ωB97M-V//ωB97X-D3(BJ) run on CH₃CHF⁻ formation through loss of neutral CH₃ in DEA to gaseous CH₃CHFCH₃, parent molecule: 2-fluoropropane (remark: not checked against measurements) finished: thermochemical threshold at 0 K = 3.81 eV
r2SCAN on r2SCAN+rVV10 geometries run on Ru(0001) surface with a 1/4 ML p(2×2) oxygen adlayer in hcp hollow sites, C atom (in C8H13Pt; bonded to H, 2 C and Pt; one of 4 alike) of the adsorbed product of the step Pt(MeCp)Me3 → Pt(MeCp)Me2* + Me*, areal coverage of 0.99 per square nanometer (remark: the product may have lower forms) finished: Bader effective charge of carbon in the ground state = -0.14 e, final-state partial charge on C from Bader analysis, including the charge of the core hole = -1.24 e, core-hole-induced increase in the adsorbate's Bader electron count (overestimates CT) = 0.68, difference between the highest and lowest initial-state C 1s shifts of like atoms = 0.35 eV
transition-state theory on r2SCAN+rVV10 run on hydrogenated amorphous carbon (a-C:H) with 36% H (modelled as C96H54), one triplet O2 molecule, at one cell's bottleneck, in a ring of 21 C atoms, centred 1.44 Å from the nearest atom of the undisturbed glass, closest contact O to H 1.94 Å (remark: not checked against measurements; the glass is a bond-switching model; the search can miss sites where the gas takes an electron or reacts; may hold only below about 10^5 Pa; uncertain by an order of magnitude or more; a real film may be far more permeable) finished: common logarithm of that cell's permeation coefficient in mol/(m s Pa) for a dilute gas at 25 °C = -31.9
r2SCAN+rVV10 run on unsupported (101) nanosheet comprising 8 cationic layers of orthorhombic Pca21-Hf₀.₅Zr₀.₅O₂, polar axis c, Hf and Zr in alternate planes, with 1 × (O replaced by N on the positive face and O replaced by F on the negative face) per 37 Å² cell (remark: not checked against measurements) finished: average cation Bader charge in cation layer 7 (counted from the positive polar surface) = 2.67 e, average cation Bader charge in cation layer 8 (counted from the positive polar surface) = 2.63 e
PBEsol ΔSCF on r2SCAN+rVV10 geometries run on bare Si(100) in the p(2×2) buckled-dimer reconstruction, Al atom (bonded to 3 C, and to Si of the surface) of intact adsorbed AlEt3, areal coverage of 0.85 per square nanometer (remark: not checked against measurements; at best metastable, as a reacted form is lower) finished: aluminum 2p3/2 binding energy minus that of aluminum bonded to 3 carbon atoms in gaseous AlEt3 = -2.31 eV
rev-vdW-DF2 with HSE06 band edges run on ferroelectric NbLiO₃, point defect Sn(Nb), Δμ_i = 0 for all elements, relative to the elemental phases (remark: not checked against measurements) finished: E_form (E_F at midgap) = 4.91 eV, stable charge state q at midgap E_F = -1 e
PBEsol run on polar orthorhombic (Pca21) Hf0.5Zr0.5O2 with Mg on 3.12% of the cation sites and compensating vacancies on 1.56% of the O sites, (111) film at +2% biaxial strain, one quasi-random Zr16Hf15MgO63 cell, uniform polarization reversal with the polar and spacer layers swapping roles (remark: not checked against measurements; another path to the same state is lower) finished: switching barrier E_b = 66.7 meV per formula unit
LAK on r2SCAN geometries run on amorphous oxide of Ga and Zn in the atomic ratio 1:2, Zn atom (bonded to 4 O; 3.54 Å from the defect) at interstitial H (charge -1; as H on metal; nearest metals Ga at 1.5 Å, Zn at 2.2 Å, Zn at 2.3 Å, Zn at 2.9 Å and Zn at 3.4 Å) (remark: such values missed their lab check; a learned potential made the glass; usually not the lowest form at this charge) finished: ⁶⁷Zn NQCC (C_Q) = 22.6 MHz